Computed values

4H-carborundum (P6₃mc), C self-interstitial complexed with a P atom occupying a C lattice site, C site with quasi-cubic stacking, spin magnetic moments of 1 μB in the +2 charge state and 0 μB in the +1 charge state, with the +1 state in a metastable atomic configuration; r²SCAN (remark: the pair isn't bound at some charges; such barriers missed their lab check, and real ones can be far lower); classical hole-capture energy barrier from the crossing of the configuration-coordinate curves, initial charge +1 0.03 eV; activation barrier for capture of a hole at charge +1, Marcus model 0.06 eV
β-Si3N4(0001) with 6.0 NH2 and 6.0 NH per nm², C atom (in C6H16HfN2; bonded to 3 H and N; one of 2 alike) of the adsorbed product of the step N-H* + N-Hf(NEtMe)3* → (N)2Hf(NEtMe)2* + HNEtMe (earlier: Hf(NEtMe)4 binds at N-H and loses NEtMe as HNEtMe), coverage 0.67 per nm²; r2SCAN ΔSCF on r2SCAN+rVV10 geometries (remark: not checked against measurements; the product may have lower forms); core-level C 1s binding-energy shift relative to C bonded to 3 H and N in gaseous Hf(NEtMe)4, a mean over 4 such atoms -1.12 eV; ΔBE_initial(C 1s) vs. C bonded to 3 H and N in gas-phase Hf(NEtMe)4, 4-atom mean -0.46 eV; ΔEFS(C 1s) vs. ⟨C(3 H, N)⟩ over 4 atoms in Hf(NEtMe)4(g) -0.66 eV
a-HfO₂ with OH coverage of 6.7 nm⁻², C atom (in C2H6ClSi; bonded to 3 H and Si; one of 2 alike) of reacted SiMe2Cl2 (split into C2H6ClSi (on O) and Cl (on Hf)), adsorbed at a surface density of 0.84 × 10¹⁴ per cm²; r2SCAN ΔSCF on r2SCAN+rVV10 geometries (remark: not checked against measurements; one small patch, and a learned potential made the glass; other products may be lower); core-level C 1s binding-energy shift (relative to C bonded to 3 H and Si in gaseous SiMe2Cl2) -1.72 eV; initial-state part of the C 1s shift (relative to C bonded to 3 H and Si in gaseous SiMe2Cl2) -0.88 eV; final-state (screening) part of the C 1s shift (relative to C bonded to 3 H and Si in gaseous SiMe2Cl2) -0.84 eV
the reaction Cu(P(CH3)3)* → Cu* + P(CH3)3* on Al/Cu-terminated η2-CuAl(001) (axes b < c < a); rev-vdW-DF2; dTS(Cu-P), breaking bond 3.75 angstrom; absolute value of the transition-state imaginary frequency, frozen slab 60 cm^-1; net QTAIM charge on the adsorbate in the transition state -0.79 e; zero-point energy contribution to the forward activation barrier -0.02 eV
zinc-blende InP (F-43m), Na on In's site, charge -1, spin 1/2, about C3v symmetry, nucleus: In with 4 P at 2.50 to 2.58 Å, 5.17 Å from the atom with the most spin, mean of 6 alike; PBEsol on HSE06 geometries (remark: the isotropic part lacks core polarization); Fermi contact hyperfine parameter a of ¹¹⁵In -7.85 MHz; anisotropic ¹¹⁵In hyperfine interaction constant b (A∥ = a + 2b) -0.25 MHz
Ru(0001)-(2×2)-O (hcp hollow, 1/4 ML), band of the Ru-O stretch of O bonded to C and three Ru (2 modes per cell) at the reacting site after the step MeOH → OMe* + H* (MeOH dissociates at a bond to H), cell area 1.0 nm²; r2SCAN+rVV10 (remark: such values missed their lab check in r2SCAN+rVV10; the product may have lower forms); intensity-weighted band centre (harmonic) 337 cm^-1; harmonic wavenumber after deuteration (H → D) 323 cm^-1
SiH₃SiHSiH₃ adsorbed on Si-terminated IrSi(011) (axes b < a < c) carrying 8.9 preadsorbed Cl per nm², surface cell area 1.57 nm²; rev-vdW-DF2 (remark: this method missed its lab check on clean surfaces; the layer rearranges into a higher form than its reference, and a lower one may exist; an adsorbate has partly split; an adsorbed state may be short-lived); change in adsorption energy relative to the clean surface (positive = weaker binding) 1.63 eV
a-InGaO (In:Ga = 1:1), In atom (bonded to 5 O; 2.51 Å from the defect) at interstitial H (charge +1; as a hydroxyl; nearest metals In at 2.5 Å, Ga at 2.5 Å, Ga at 2.7 Å, Ga at 3.1 Å and Ga at 3.1 Å); HSE06 on r2SCAN geometries (remark: such values missed their lab check, which had only other elements; a learned potential made the glass; includes a lasting rearrangement of the glass); QCC C_Q for In-115 95 MHz
anatase (titania), N atom occupying an O lattice site, spin state with total moment 1 μB for defect charge +6 and 0 μB for defect charge +5, metastable form of the defect at charge +5; HISS (remark: it has rearranged away from the named sites; one charge is never the lowest (negative U); an unsure charge correction; this method missed its lab check); transition level ε(6+/5+) measured from the VBM 2.29 eV; transition level ε(6+/5+) measured down from the CBM 2.17 eV
In(OH)₂(H₂O)-PH₂ + H₂O₂ reaction in water (In–P bond oxidation, cluster model of InP), microsolvated by 4 additional H2O, c(etchant) = 1 mol/L, oxidation in multiple steps; ωB97M-V/C-PCM//B3LYP-D4 (remark: this method missed its lab check; the change with temperature is unreliable; B3LYP-D4 and ωB97M-V disagree, so the saddle may be misplaced; probably too high, as this functional overestimates saddles with a long O-O bond; the metal has fewer neighbors than in many solids, so may react far more easily than its film; the metal may hold too few waters; ωB97M-V's barriers on metals are below measured ones); log10 of the per-bond transition state theory rate in s⁻¹ at 80 °C in 1 M etchant -4.9
ZnF2(110), ligand transfer F* + AlCl(CH3)2 → CH3* + AlFCl(CH3), which hands CH3 to a top Zn atom (originally bonded to 5 F; already with 1 CH3 in place of as many F), 1.65 nm² cell; rev-vdW-DF2//r2SCAN+rVV10 (remark: r2SCAN+rVV10 missed its lab check on barriers; a higher saddle may lie on the way; a lower path may exist; other bonds change too; the barrier may be largely the molecule's release from another site; the ligand ends on another atom); overall barrier including desorption (largest rise from any state to a later one) 2.01 eV
CoSi₂ growth by thermal ALD from cobalt acetylacetonate, Co(acac)2, followed by SiH₃Cl on a CoSi₂(110) surface terminated by both Co and Si, doses: 10 Pa for 2 s then 100 Pa for 10 s, with 5 s purges, acac: acetylacetonate; a mean-field microkinetic model on r2SCAN+rVV10//rev-vdW-DF2 (worse than guessing on published processes) (remark: this model missed its lab check; the model has no sink for the precursor's carbon, so any that stays limits growth; the precursor may be bound too weakly, as this method favours another spin; saturation is unsure, as dense layers rebuild the surface; no growth of CoSi2, with solid C favoured; that may be false, as this functional puts deposition too far uphill); net Co growth per cycle at 100 °C 0.00 atoms/nm²; net Si growth per cycle at 100 °C 0.00 atoms/nm²; net Co growth per cycle at 200 °C 0.00 atoms/nm²; net Si growth per cycle at 200 °C 0.00 atoms/nm²
monoclinic zirconium oxide (P2₁/c), O-site vacancy complexed with a Ta atom occupying a Zr lattice site, charge -3, on the O site with 3 Zr at 2.05 to 2.16 Å, atom: O with 3 Zr at 2.07 to 2.29 Å and 1 Ta at 2.15 Å, 2.1 Å from the defect; r²SCAN; QTAIM atomic charge of O in the ground state -1.36 e; Δq_Bader(O) relative to the pristine bulk 0.00 e
O_i near the a-ZrO₂/a-Al₂O₃ interface, d = 5.1 Å from interface 2 into a-Al₂O₃, bonding: 2 O (q = +2), 3 Al (q = -2); HSE06 (remark: one site in one model; a metastable level; its depth differs with its charge; this method missed its lab check); E(+2/+1) − EV, with EV of amorphous ZrO₂ 1.26 eV; depth of the (+2/+1) defect level below the conduction band edge of amorphous ZrO₂ 3.80 eV; E(+2/+1) − EV, with EV of amorphous Al₂O₃ 0.96 eV; depth of the (+2/+1) defect level below the conduction band edge of amorphous Al₂O₃ 4.48 eV
corundum (aluminium oxide), H interstitial defect complexed with a Hf atom occupying an Al lattice site, charge -1, spin 1/2, about C1 symmetry, nucleus: Al with 6 O at 1.84 to 2.00 Å, 3.45 Å from the atom with the most spin; r2SCAN on HSE06 geometries (remark: the isotropic part lacks core polarization); isotropic ²⁷Al HFCC 15.0 MHz; b(²⁷Al) = (A∥ − A_iso)/2 0.68 MHz
AlN (aluminium nitride), Be atom occupying an Al lattice site, net magnetization 1 μB (q = 0), 0 μB (q = -1); HSE06 (remark: from an extrapolated curve; such values missed their lab check); Franck–Condon shift dFC in charge state 0, from the geometry of charge state -1 1.04 eV; electron–phonon coupling strength (Huang–Rhys factor) in charge state 0, from the geometry of charge state -1 20